Simulation summary

## Sr-Ca-Rh compound SrCa3Rh (space group P-1), (001) facet, film 14.1 angstroms in thickness
r²SCAN+SOC results
surface energy: 0.5 J/m²